- InSb4Te7 (P-3m1): r2SCAN+rVV10, harmonic lowest phonon frequency at cell-doubling wave vectors from r2SCAN (negative values denote imaginary modes) 11 cm^-1, highest q = 0 phonon frequency from the analytic part of the r2SCAN dynamical matrix 172 cm^-1, lowest zone-centre optical mode frequency calculated with r2SCAN (negative if imaginary) 16 cm^-1, average phonon frequency (r2SCAN) 87 cm^-1, DFT-r2SCAN zero point energy 16.2 meV/atom, upper edge divided by lower edge of the lowest-frequency gap in the r2SCAN phonon spectrum (set to 1 without a gap) 1
- Zn2Sn2Sb3As (C2): r2SCAN+rVV10, harmonic lowest phonon frequency at cell-doubling wave vectors from r2SCAN (negative values denote imaginary modes) 38 cm^-1, highest q = 0 phonon frequency from the analytic part of the r2SCAN dynamical matrix 228 cm^-1, lowest zone-centre optical mode frequency calculated with r2SCAN (negative if imaginary) 50 cm^-1, average phonon frequency (r2SCAN) 135 cm^-1, DFT-r2SCAN zero point energy 25.2 meV/atom, upper edge divided by lower edge of the lowest-frequency gap in the r2SCAN phonon spectrum (set to 1 without a gap) 1.05